HSE06 ΔSCF on r2SCAN+rVV10 geometries run on pristine (-111) facet of m-ZrO2, surface Zr atom (bonded to 6 O, and to O of the adsorbate; 0.8 Å below the adsorbate-free surface's top heavy atom; one of 2 alike) beside reacted H2O2 (split into HO2 (on Zr) and H (on O)), 0.75 nm⁻² coverage (remark: its lab check passed, but had no case like this; other products may be lower; less sure for a transition metal in a compound) finished: core-level Zr 3d5/2 binding-energy shift (relative to the substrate's own line) = -0.05 eV